Computed values

formula & symmetry & method & minimum optical phonon frequency ω$_{min}$ at the Γ point (imaginary modes negative) [cm⁻¹] \\
\hline
Sn2CGe & P-4m2 & r²SCAN & 77.06 \\